Q: What does HSE give for Mg$_{2}$IrSi$_{2}$ [P4/mbm, No. 127]?
A: The electronic density of states near the Fermi level (within about 0.2 eV) is 0.117 states/eV per atom.

Task: estimate the GGA-PBEsol result for Ni$_{3}$Sn$_{2}$Sb (110) [Cmcm, No. 63] (film thickness 17.7 Å).
Answer: surface energy σ 1.4 J/m^2

Task: estimate the HSE result for the point defect Al$_\text{In}$ in double perovskite Ca$_{2}$OsInO$_{6}$ (1/4 substitution) (remark: not the ground state).
Answer: calculated width of the largest electronic gap close to E$_{F}$ 2.007 eV, calculated gap between the highest occupied and lowest unoccupied levels 2.007 eV and largest local spin magnetic moment μ$_{spin}$ 1.667 Bohr magnetons

Task: estimate the r²SCAN result for Yb$_{2}$Ni$_{4}$AsP$_{3}$ [Amm2, No. 38].
Answer: mean As–neighbor distance (5 nearest neighbors) 2.375 Å

Task: estimate the r²SCAN result for Ni substituting for Pd in 1T-PdSe2 [P-3m1] (1 in 9) (remark: doubtful: it includes the strain energy of another functional's geometry).
Answer: substitution energy E$_{sub}$ 0.0 eV

Task: estimate the mBEEF result for RbK2Ag3Sb2 [No. 166].
Answer: calculated width of the largest electronic gap close to E$_{F}$ 1.513 eV and calculated gap between the highest occupied and lowest unoccupied levels 1.513 eV

Q: What does r2SCAN+SOC give for FrAsH (010) [C2/m, No. 12] (film thickness 5.7 Å) (remark: doubtful: it includes the strain energy of another functional's geometry)?
A: The surface energy σ is 0.3 J/m^2.

Q: What does PET-MAD-S 1.6 (machine-learned potential) give for CaSc$_{2}$Pd$_{2}$ (100) [P4/mbm, No. 127] (film thickness 11.7 Å)?
A: The surface energy σ is 1.2 J/m^2.

Q: What does SCAN+rVV10 give for the neutral point defect Va$_\text{K}$ (next to 4 Au and 2 I) in K$_{5}$AuI$_{4}$ [I4/mmm, No. 139] (30 atoms per supercell) (remark: doubtful)?
A: The net spin magnetisation per cell is 0.333 Bohr magnetons and the largest local spin magnetic moment μ$_{spin}$ is 0.059 Bohr magnetons.

Q: What does r2SCAN+rVV10 give for HfMoSn$_{2}$Se$_{8}$ [C2/m, No. 12]?
A: The length of lattice vector a is 12.10 Å, the cell parameter along the b axis is 7.428 Å, the lattice parameter c is 8.979 Å, the density is 6.307 g/cc, the average nearest-neighbor distance ⟨d$_{NN}$⟩ is 2.630 Å and the cell angle beta (conventional cell) is 131.7 deg.

Q: What does HSE give for Ga$_{2}$Al$_{3}$As$_{3}$Sb$_{2}$ (100) [I-4m2, No. 119] (film thickness 4.2 Å)?
A: The calculated minimum direct band gap is 1.813 eV.

Q: What does optB88-vdW give for Ba2SrMgSi2 [Pmc21] (remark: doubtful: it includes the strain energy of another functional's geometry)?
A: The formation energy from the elements is -0.5 eV per atom.

Q: What does PET-OMAD-S (machine-learned potential) give for Ag$_{9}$Ga$_{2}$Sn$_{16}$ [Cm, No. 8] (near configuration) (remark: doubtful: it relaxed to a cell whose proportions differ from the given one's by over 8%)?
A: The energy change ΔE on forming the pair from isolated defects is 0.000 eV.

Q: What does optB88-vdW give for MoZn$_{6}$ [Fm-3m, No. 225]?
A: The electronic density of states near the Fermi level (within about 0.4 eV) is 0.663 states/eV per atom.

Task: estimate the r²SCAN result for Cs$_{2}$Rb$_{2}$OAt$_{2}$ (100) [I4/mmm, No. 139] (film thickness 11.3 Å).
Answer: electron affinity χ 1.5 eV

Task: estimate the GGA-PBEsol result for CoPtNi$_{5}$ (11-20) [R3m, No. 160] (film thickness 6.4 Å).
Answer: net magnetic moment μ 0.8 μ_B/atom

Task: estimate the HLE16 result for Cs$_{2}$CrF$_{6}$ (110) [Fm-3m, No. 225] (film thickness 6.3 Å).
Answer: largest local spin magnetic moment μ$_{spin}$ 2.355 Bohr magnetons

Task: estimate the HSE result for the point defect Zr$_\text{Ta}$ in Ti$_{3}$Ta$_{2}$NbRu$_{6}$ [P-3m1, No. 164] (1/8 substitution).
Answer: electronic density of states near the Fermi level (within about 0.4 eV) 0.638 states/eV per atom

Task: estimate the r²SCAN result for AgCuFe2O4 [P-6m2].
Answer: length of lattice vector a 3.027 Å and lattice parameter c 11.97 Å

Task: estimate the HSE result for CoPtNi2 [P4/mmm] (remark: doubtful: the cell isn't fully relaxed).
Answer: B$_{0}$ 175 GPa

Task: estimate the GGA-PBEsol result for the point defect N$_\text{C}$ (next to 3 Ge and 1 Si) in Ge$_{3}$SiC [Cm, No. 8] (1/6 substitution).
Answer: substitution energy E$_{sub}$ -0.6 eV

Task: estimate the GGA-PBEsol result for the (100) surface of K2PdTe2 [Immm] (12.0 Å film).
Answer: WF 3.4 eV

Q: What does HSE give for Pb$_{2}$RuBiO$_{6}$ (001) [P2$_{1}$/c, No. 14] (film thickness 16.6 Å) (remark: not the ground state)?
A: The average nearest-neighbor distance ⟨d$_{NN}$⟩ is 2.050 Å, the geometric slab thickness excluding atomic radii is 16.10 Å and the shortest interatomic contact is 1.777 Å.

Q: What does LDA give for Ta$_{7}$Nb (100) [I4/mmm, No. 139] (film thickness 4.6 Å)?
A: The WF is 4.3 eV.

Q: What does GGA-PBEsol give for the point defect P$_\text{Se}$ in Sc$_{2}$SeS [P6$_{3}$/mmc, No. 194] (1/8 substitution)?
A: The substitution energy E$_{sub}$ is 0.4 eV.

Q: What does GGA-PBEsol give for the neutral point defect Ca$_\text{Bi}$ (site 1 of 2) in Ca$_{3}$BiO$_{6}$ [R-3, No. 148] (40-atom cell, chemical potentials of the pure elements) (remark: doubtful: two programs disagree under PBEsol)?
A: The formation energy is 2.3 eV.

Q: What does r²SCAN give for Ru$_{2}$CoNi (11-20) [R-3m, No. 166] (film thickness 7.8 Å) (remark: doubtful)?
A: The surface energy σ is 2.6 J/m^2.

Q: What does r²SCAN give for HT-TiPtGe (001) [Pnma, No. 62] (film thickness 7.5 Å)?
A: The average nearest-neighbor distance ⟨d$_{NN}$⟩ is 2.555 Å, the geometric slab thickness excluding atomic radii is 6.217 Å and the shortest interatomic contact is 2.440 Å.

Q: What does r²SCAN give for the (100) surface of InGa3Al2P6 [C2] (17.6 Å film)?
A: The surface energy σ is 1.0 J/m^2.

Q: What does PET-OMat-S+D3(BJ) (machine-learned potential) give for an isolated sheet of AgSbGa$_{2}$S$_{5}$ [P3m1, No. 156] (thickness of 2 layers)?
A: The cleavage energy is 0.3 J/m^2.

Task: estimate the LDA result for La$_{4}$NiPdN$_{4}$ [Cmmm, No. 65].
Answer: electronic density of states near the Fermi level (within about 0.4 eV) 0.352 states/eV per atom

Q: What does r2SCAN+D3(BJ) give for ScBi$_{2}$SbSe$_{6}$ [Cm, No. 8]?
A: The calculated energy band gap is 1.0 eV.